DFT results

Task: estimate the HISS result for the (110) surface plane of Ca2ZnGa6 (C2/m) (slab thickness = 20.1 Å).
Answer: work function 3.30 eV

Q: What does DFT (r2SCAN) give for CaRh2GaSi (P4/nmm)?
A: The density of states within about 0.2 eV of the Fermi level is 0.332 states/eV per atom.

Q: What does DFT (r2SCAN) give for the (0001) surface plane of MnFe3 (P63/mmc) (slab thickness = 3.9 Å)?
A: The work function is 4.45 eV.

Q: What does DFT-PBEsol give for Pt substituting for Co in Co2ZrSi2 (I4/mmm) (1 in 10)?
A: The substitution energy is -0.08 eV.